Calculated properties

BiGe2SbTe5 (Cm); GGA-PBEsol; shortest Te–X distance (X in the first shell): 2.734 angstrom; largest Te–ligand distance in the first coordination shell: 3.251 angstrom